## o-HfO2 (Pca21, no. 29), complex formed by substitutional F on the O site and substitutional Si on the Hf site (F_O–Si_Hf), charge 0, spin 1/2, on the O site with 3 Hf at a mean 2.10 Å, about C1 symmetry, nucleus: Hf with 7 O at 2.02 to 2.26 Å, 3.39 Å from the atom with the most spin
DD-PBE0 on HSE06 geometries results
remark: this charge is never the stable one; the electron may be partly the host's own; the isotropic part lacks core polarization
isotropic hyperfine coupling constant of ¹⁷⁷Hf: 15.7 MHz
¹⁷⁷Hf anisotropic hyperfine parameter b (A∥ = a + 2b): 1.03 MHz